Calculated properties

r²SCAN run on O₇Pr₂Sn₂ (Fd3̄m) finished: mean atoms-in-molecules (AIM) basin volume for Pr = 16.9 Å3, mean atoms-in-molecules (AIM) basin volume for Sn = 10.2 Å3, mean atoms-in-molecules (AIM) basin volume for O = 14.0 Å3
r²SCAN run on Au₃CaSn₃ (P2₁/m) finished: mean atoms-in-molecules (AIM) basin volume for Ca = 13.8 Å3, mean atoms-in-molecules (AIM) basin volume for Au = 25.5 Å3, mean atoms-in-molecules (AIM) basin volume for Sn = 25.3 Å3
r²SCAN run on BaCl₃Li (Pm3̄m) finished: mean atoms-in-molecules (AIM) basin volume for Li = 3.2 Å3, mean atoms-in-molecules (AIM) basin volume for Ba = 27.3 Å3, mean atoms-in-molecules (AIM) basin volume for Cl = 28.2 Å3
r²SCAN run on Al₂Ga₅Mg₂ (P1̄) finished: mean atoms-in-molecules (AIM) basin volume for Mg = 6.6 Å3, mean atoms-in-molecules (AIM) basin volume for Ga = 25.2 Å3, mean atoms-in-molecules (AIM) basin volume for Al = 14.9 Å3
r2SCAN+rVV10 run on La₂Se₃ (Pnma) finished: mean atoms-in-molecules (AIM) basin volume for La = 21.7 Å3, mean atoms-in-molecules (AIM) basin volume for Se = 32.3 Å3
r²SCAN run on Al₁₂NiSc₄ (Im3̄m) finished: mean atoms-in-molecules (AIM) basin volume for Sc = 11.8 Å3, mean atoms-in-molecules (AIM) basin volume for Ni = 27.8 Å3, mean atoms-in-molecules (AIM) basin volume for Al = 17.5 Å3
r2SCAN+U run on Cu₃H₂Mo₂O₁₀ (P1̄) finished: mean atoms-in-molecules (AIM) basin volume for Cu = 9.3 Å3, mean atoms-in-molecules (AIM) basin volume for Mo = 11.1 Å3, mean atoms-in-molecules (AIM) basin volume for O = 15.3 Å3, mean atoms-in-molecules (AIM) basin volume for H = 2.1 Å3
r²SCAN run on Pd6GeSb (P4/mmm) finished: mean atoms-in-molecules (AIM) basin volume for Pd = 15.6 Å3, mean atoms-in-molecules (AIM) basin volume for Ge = 13.8 Å3, mean atoms-in-molecules (AIM) basin volume for Sb = 17.1 Å3
r2SCAN+rVV10 run on ordered Ba₀.₅Sr₀.₅AuSb (P3̄m1) finished: mean atoms-in-molecules (AIM) basin volume for Ba = 27.5 Å3, mean atoms-in-molecules (AIM) basin volume for Sr = 19.4 Å3, mean atoms-in-molecules (AIM) basin volume for Au = 30.0 Å3, mean atoms-in-molecules (AIM) basin volume for Sb = 33.8 Å3
r²SCAN run on AsNi₁₂Sn₃ (P4/mmm) finished: mean atoms-in-molecules (AIM) basin volume for Ni = 11.4 Å3, mean atoms-in-molecules (AIM) basin volume for Sn = 14.7 Å3, mean atoms-in-molecules (AIM) basin volume for As = 14.1 Å3
r²SCAN run on F₆SiSr (R3̄) finished: mean atoms-in-molecules (AIM) basin volume for Si = 2.3 Å3, mean atoms-in-molecules (AIM) basin volume for Sr = 17.7 Å3, mean atoms-in-molecules (AIM) basin volume for F = 14.9 Å3
r²SCAN run on AgBa₃Ga₂ (Cmmm) finished: mean atoms-in-molecules (AIM) basin volume for Ba = 30.0 Å3, mean atoms-in-molecules (AIM) basin volume for Ag = 37.3 Å3, mean atoms-in-molecules (AIM) basin volume for Ga = 37.9 Å3